Calculated properties

Compound	Symmetry	Case	Functional	Formation enthalpy [eV atom⁻¹]	experiment
Y2AgCuO4	C2/m	-	r2SCAN	-2.54	-
Ba12Lu5Bi9O42	C2/m	-	LDA	-2.45	-
CuCoAuSe3	P21/c	-	r2SCAN+rVV10	-0.21	-
NiCu2GeP4	P2_1	-	r2SCAN+rVV10	-0.19	-
Y3TiPd4Sb4	P-43m	-	r2SCAN	-1.05	-
Pd14Ag4Hg16Cd15S10	P-4m2	-	r2SCAN+rVV10	-0.39	-
Bi2O3	P2_12_12_1	-	r2SCAN	-1.20	Bi2O3 (P21/c): formation enthalpy -573.9 kJ/mol
MnCo3	P4/mmm	-	r2SCAN	-0.12	-
Cs3Sb3O8	P-3m1	-	r2SCAN	-1.50	-
PdHf2O5	P21/c	-	r2SCAN	-2.91	-
Al3Si	P4/mmm	-	r2SCAN	0.23	-
Tl2InTaS5	I4/mmm	-	r2SCAN	-0.70	-
CaRu2Se5	Pca2_1	-	r2SCAN	-0.85	-
CaY4Zn5	P4/mmm	-	r2SCAN	-0.36	-
Ga4Bi3As	P-43m	-	r2SCAN+rVV10	-0.06	-
V3PdSb3	C2/c	-	r2SCAN+rVV10	-0.29	-
Sr3Bi2O	Cmcm	-	r2SCAN+rVV10	-1.67	-
Co2As2O7	P3	-	r2SCAN+U	-1.31	-
V2SiSe5	P-1	-	r2SCAN+rVV10	-0.78	-
Ni2NbSi	R-3m	-	r2SCAN	-0.54	-
Zn3InGaN4	P6_3mc	-	r2SCAN	-0.10	-
NiIn4C2	P-3	without spin polarization	r2SCAN	-0.05	-
TiSbO2(CO3)	Cmcm	-	r2SCAN+U+rVV10	-1.96	-
PtIn2Se5	R-3m	-	r2SCAN+rVV10	-0.56	-
Rb4Ag4BrF15	Cm	-	r2SCAN	-1.85	-
CoAu2Te5	P2_1/m	-	r2SCAN+rVV10	-0.07	-
Ca4Ga5As	Amm2	-	r2SCAN	-0.68	-
CaAl4As4S	Amm2	-	r2SCAN	-0.91	-
Zn3ZrO5	Cmcm	-	r2SCAN	-2.19	-
MnScN2	P4/nmm	-	r2SCAN	-1.36	-
Ga2TiS5	P2_1/m	-	r2SCAN+rVV10	-1.03	-
inverse Heusler Mn2NiSb	-	-	r2SCAN	-0.06	-